1. Na2Y2PoSe3 (space group R3m): r2SCAN+rVV10 volumetric mass density 5.12 g/cm³, ΔE vs. competing phases 25 meV atom⁻¹, atomisation energy per atom 4.48 eV per atom